First-principles data

amorphous InGaZnO4, Ga atom (bonded to 4 O; 2.93 Å from the defect) at interstitial H (charge +1; as a hydroxyl; nearest metals Ga at 2.4 Å, Zn at 2.5 Å, Zn at 2.7 Å, Zn at 2.8 Å and Ga at 2.9 Å)
functional: LAK on r2SCAN geometries
remark: such values missed their lab check; a learned potential made the glass; includes a lasting rearrangement of the glass; the sign means little, as η is near 1
nuclear quadrupole coupling constant C_Q of ⁷¹Ga: -11.3 MHz